Within r²SCAN+U, Al2Mo4O9 in C2/m is found to have a calculated band gap of 3.00 eV. The (01-12) surface plane of NbCrAs2 (niobium chromium arsenide) in P-3m1 was studied in DFT (r2SCAN), where its WF equals 4.57 eV.